Calculated properties

formula & system & theory & remark & result \\
\hline
clean amorphous InGaZnO₄ & C atom (in C9H17N2Zr; bonded to 3 H and N; one of 4 alike) of reacted ZrCp(NMe2)3 (split into C9H17N2Zr (on O and Zn) and C2H6N (on Ga)), adsorbed at a surface density of 0.86 × 10¹⁴ per cm² & r2SCAN+rVV10 & one small patch, and a learned potential made the glass; other products may be lower & shortest C–H bond 1.09 Å; longest C–H bond 1.10 Å; C-N bond distance 1.48 Å; vertical offset Δz from the highest non-H atom of the pre-adsorption surface 0.8 Å \\
gas-phase silylation Pt(MeCp)(CH3)3 + Si2H6 → Pt(MeCp)(SiH3)(CH3)2 + SiH3CH3 & - & transition-state theory with Eckart tunneling on PBE0-D3(BJ)//ωB97X-D3(BJ) & not checked against measurements; part of the path wasn't followed, so the barrier may be higher; a far lower saddle may exist & log10 of the bimolecular rate constant in cm³/(molecule·s) at 100 °C (high-pressure limit) -36.9; log10 of the bimolecular rate constant in cm³/(molecule·s) at 200 °C (high-pressure limit) -32.6; log10 of the bimolecular rate constant in cm³/(molecule·s) at 300 °C (high-pressure limit) -29.8; log10 of the bimolecular rate constant in cm³/(molecule·s) at 400 °C (high-pressure limit) -27.7 \\
gaseous GeMe2(tBu) & name: (tert-butyl)dimethylgermanium & binary-encounter-Bethe (BEB) theory on Hartree-Fock orbitals with an ωB97M-V threshold & not checked against measurements & total electron-impact ionization cross section Q_ion(50 eV) 19.4 Å²; total electron-impact ionization cross section Q_ion(70 eV) 20.3 Å²; total electron-impact ionization cross section Q_ion(100 eV) 19.5 Å²; total electron-impact ionization cross section Q_ion(200 eV) 15.2 Å²; total electron-impact ionization cross section Q_ion(500 eV) 8.72 Å²; total electron-impact ionization cross section Q_ion(1000 eV) 5.25 Å² \\
gaseous HfMe2 & name: dimethylhafnium & ωB97M-V//ωB97X-D3(BJ) & not checked against measurements & anion VDE 0.38 eV \\
amorphous SiO2 with 4.1 F per nm² & full inhibitor layer of aniline (bound by aniline + F* → C6H6N* + HF), 1.45 nm² cell, 3.4 molecules per nm² & HSE06-D3(BJ)//r2SCAN+rVV10 & r2SCAN+rVV10 missed its lab check on layers' densities and losses; one patch of a glass that a learned potential made; the full layer is unfavourable at 200 °C and 100 Pa; the slab has a lower form; this layer may not form & mean energy of reaction per molecule 0.32 eV; reaction energy for returning the most weakly bound molecule to the layer 0.32 eV \\
amorphous Ga-Zn oxide (Ga:Zn = 1:2) & Ga atom (bonded to 4 O; 3.72 Å from the defect) at an O vacancy (charge 0; the missing O was bonded to 2 Ga and 1 Zn; nearest metals Ga at 1.5 Å, Ga at 1.6 Å, Zn at 2.0 Å, Zn at 2.7 Å and Zn at 3.6 Å) & r2SCAN & such values missed their lab check; a learned potential made the glass & ⁷¹Ga NMR quadrupolar coupling parameter C_Q 14.2 MHz; asymmetry parameter η of the electric field gradient tensor 0.78 \\
an isolated pair of neutral H and Na atoms & lowest electronic state found, head-on collision, by centre-of-mass energy & scalar-relativistic CCSD(T) & not checked against measurements & distance of closest approach at 1000 eV 0.0943 Å \\
AlHMe2 adsorbed on bare Co(0001) & coverage 1.19 per nm², reacted: split into AlCH3 (on Co), H (on Co) and CH3 (on Co), 1 Al-H and 1 Al-C bonds opened & r2SCAN+rVV10 & - & E_ads,nl (nonlocal dispersion part of the adsorption energy) -0.46 eV \\